Computed values

## ZrVCr intermetallic (Imma, #74)
r2SCAN results
unscreened Drude plasma energy: 3.04 eV
lowest volume plasmon energy Ep: 9.55 eV
LSPR quality factor −ε′/ε″ (λ = 633 nm): 0.26
solar absorptance at zero transmittance: 38 %
visible transmittance T_vis at a film thickness of 10 nm: 18 %
absorptive part ε2 of the interband dielectric function averaged from 800 to 2500 nm: 46

## CaLaY2 intermetallic (R-3m, #166)
r2SCAN results
unscreened Drude plasma energy: 2.68 eV
lowest principal unscreened plasma frequency: 2.59 eV
lowest volume plasmon energy Ep: 10.06 eV
LSPR quality factor −ε′/ε″ (λ = 633 nm): 0.53
solar absorptance at zero transmittance: 35 %
visible transmittance T_vis at a film thickness of 10 nm: 30 %

## V8Ru (I4/mmm)
r2SCAN results
unscreened Drude plasma energy: 5.83 eV
lowest principal unscreened plasma frequency: 5.15 eV
lowest volume plasmon energy Ep: 10.67 eV
solar absorptance at zero transmittance: 36 %
visible transmittance T_vis at a film thickness of 10 nm: 15 %
bandwidth of hyperbolic dispersion: 0.00 eV

## yttrium scandium silicide Y2ScSi2 (P4/mbm, #127)
r2SCAN results
unscreened Drude plasma energy: 2.44 eV
lowest principal unscreened plasma frequency: 2.13 eV
lowest volume plasmon energy Ep: 14.83 eV
solar absorptance at zero transmittance: 52 %
visible transmittance T_vis at a film thickness of 10 nm: 27 %
bandwidth of hyperbolic dispersion: 0.00 eV

## Rh7Pd intermetallic (Fm-3m, #225)
r2SCAN results
unscreened Drude plasma energy: 8.11 eV
lowest volume plasmon energy Ep: 8.87 eV
LSPR quality factor −ε′/ε″ (λ = 633 nm): 1.3
solar absorptance at zero transmittance: 16 %
visible transmittance T_vis at a film thickness of 10 nm: 11 %
absorptive part ε2 of the interband dielectric function averaged from 800 to 2500 nm: 69

## Zr2CuAu intermetallic (P4mm, #99)
r2SCAN results
unscreened Drude plasma energy: 4.63 eV
lowest principal unscreened plasma frequency: 4.17 eV
lowest volume plasmon energy Ep: 13.79 eV
solar absorptance at zero transmittance: 44 %
visible transmittance T_vis at a film thickness of 10 nm: 17 %
bandwidth of hyperbolic dispersion: 0.00 eV

## Fe2Rh3Zn intermetallic (P4/mmm, #123)
r2SCAN results
unscreened Drude plasma energy: 4.86 eV
lowest principal unscreened plasma frequency: 4.31 eV
solar absorptance at zero transmittance: 42 %
visible transmittance T_vis at a film thickness of 10 nm: 13 %
bandwidth of hyperbolic dispersion: 0.00 eV
absorptive part ε2 of the interband dielectric function averaged from 800 to 2500 nm: 19

## SrCuAl2Si (I4mm)
r2SCAN results
unscreened Drude plasma energy: 4.43 eV
lowest principal unscreened plasma frequency: 2.40 eV
lowest volume plasmon energy Ep: 13.98 eV
solar absorptance at zero transmittance: 46 %
visible transmittance T_vis at a film thickness of 10 nm: 19 %
bandwidth of hyperbolic dispersion: 0.42 eV

## Mg7Ga5 intermetallic (C2/m, #12)
r2SCAN results
unscreened Drude plasma energy: 6.31 eV
lowest principal unscreened plasma frequency: 5.89 eV
lowest volume plasmon energy Ep: 12.60 eV
LSPR quality factor −ε′/ε″ (λ = 633 nm): 1.8
solar absorptance at zero transmittance: 14 %
visible transmittance T_vis at a film thickness of 10 nm: 14 %

## Zn6InGa12 intermetallic (R-3m, #166)
r2SCAN results
unscreened Drude plasma energy: 6.49 eV
lowest principal unscreened plasma frequency: 5.94 eV
lowest volume plasmon energy Ep: 13.13 eV
LSPR quality factor −ε′/ε″ (λ = 633 nm): 2.0
solar absorptance at zero transmittance: 12 %
visible transmittance T_vis at a film thickness of 10 nm: 11 %

## strontium manganese gallium phosphide SrMnGaP (P4/nmm, #129)
r2SCAN+rVV10 results
unscreened Drude plasma energy: 4.83 eV
lowest principal unscreened plasma frequency: 0.68 eV
lowest volume plasmon energy Ep: 14.17 eV
LSPR quality factor −ε′/ε″ (λ = 633 nm): 0.48
solar absorptance at zero transmittance: 44 %
visible transmittance T_vis at a film thickness of 10 nm: 54 %

## Sr3Pt2 (R-3)
r2SCAN results
unscreened Drude plasma energy: 2.12 eV
lowest principal unscreened plasma frequency: 1.94 eV
lowest volume plasmon energy Ep: 6.77 eV
solar absorptance at zero transmittance: 52 %
visible transmittance T_vis at a film thickness of 10 nm: 41 %
bandwidth of hyperbolic dispersion: 0.00 eV